First-principles data

r²SCAN predicts that Ni$_{6}$PtSb (Fm-3m) has a net magnetization of 0.46 Bohr magnetons per atom.
r²SCAN predicts that copper at an interstitial site in Zr$_{5}$N$_{6}$ (C2/m) has a change in cell volume induced by one extra copper atom of 2.3 Å3 and a Δμ$_{tot}$ of the cell upon incorporation of a single Cu atom of 0.00 μ_B.
r²SCAN gives hexagonal TmPd6Si4 (P-6m2, No. 187) a bulk elastic modulus of 174 GPa.
r²SCAN predicts that ScInTe3 (Cmc21) has a bulk elastic modulus of 19 GPa.
r²SCAN gives HfNbSi (P4/nmm) a net magnetization of 0.00 Bohr magnetons per atom.
HSE06 gives CaHfN$_{2}$ (R-3m) (carriers: holes) a HSE06 hole effective mass along the lightest direction of 0.39 mₑ, a maximum effective mass of holes over all directions with the HSE06 hybrid functional of 0.94 mₑ, an assured hole density-of-states effective mass (HSE06) of 0.47 mₑ, a N$_{v}$*K* for holes (HSE06) of 1.0, an assured p-type complexity factor at the HSE06 level of 1.0 and a smallest HSE06 direct gap between the top two valence bands near the band edge of 0.11 eV.
r²SCAN+rVV10 predicts that orthorhombic BeSiN$_{2}$ (Pna2$_{1}$) has a computed VBM–CBM gap of 5.75 eV.
r²SCAN gives the (111) surface of Ce3Zr5O16 (C222) a surface energy per unit area of 1.20 J/m².
r²SCAN+rVV10 predicts that ZnMoTeO6 (P21212) has a bulk elastic modulus of 71 GPa.
r²SCAN+U predicts that Li$_{2}$NiTiO$_{4}$ (P2/m) has an O vacancy formation energy E$_{vac}$ at the surface of 5.09 eV.
r²SCAN, against HSE06's band edges predicts that a titanium dopant on a tantalum site in calciotantite (CaTa$_{4}$O$_{11}$) has an E$_{C}$ − E$_{D}$ of 3.66 eV, an acceptor ionization energy of 1.45 eV and a deepest defect energy level (above the VBM or below the CBM, whichever is closer) of 1.45 eV.
r²SCAN gives AgCr$_{2}$Te$_{4}$ (Fd-3m) a shear modulus of 13 GPa and a modulus of elasticity of 37 GPa.
r²SCAN predicts that the (011) surface of Ag2W2O7 (P-1) has a surface energy per unit area of 0.46 J/m².
r²SCAN gives a (110) slab of Tb$_{3}$GaO$_{6}$ (Cmc2$_{1}$) (remark: 4f levels left out) a valence band maximum below the vacuum level of 5.54 eV.
r²SCAN+rVV10 gives Rb$_{2}$Cu$_{2}$ZrS$_{4}$ (C2/m) a bulk elastic modulus of 53 GPa.
r²SCAN+U+rVV10 predicts that Cu(IO3)2 (P21) has a shear modulus of 23 GPa and a modulus of elasticity of 58 GPa.